Computed values

VO2 [Pbca] was studied in r2SCAN+U, where its formation enthalpy equals -2.46 eV atom⁻¹. In experiments on VO2 (P21/c), the formation enthalpy is -715.5 kJ/mol (298 K). Within r2SCAN+U, cubic ZnMo2O4 (zinc molybdenum oxide) [Fd-3m, No. 227] is found to have a formation enthalpy of -1.88 eV atom⁻¹. Within r2SCAN, a chemically disordered alloy of CuB0.25Ga0.75Se2 [I-42d, No. 122] is found to have a formation enthalpy of -0.46 eV atom⁻¹. Within r2SCAN+U, orthorhombic Bi2Fe4O9 (bismuth iron oxide) [Pbam, No. 55] is found to have a formation enthalpy of -1.59 eV atom⁻¹. monoclinic NiSe2I [C2/m, No. 12] was studied in r2SCAN+rVV10, where its formation enthalpy equals -0.21 eV atom⁻¹. tetragonal Ba4Zr3O10 (barium zirconium oxide) [I4/mmm, No. 139] was studied in r2SCAN, where its formation enthalpy equals -3.51 eV atom⁻¹. Within r2SCAN+rVV10, monoclinic BiScSe3 (bismuth scandium selenide) [P2_1/m, No. 11] is found to have a formation enthalpy of -1.17 eV atom⁻¹. A random alloy of Ti2InN0.75C0.25 [P63/mmc] was studied in r2SCAN, where its formation enthalpy equals -1.12 eV atom⁻¹.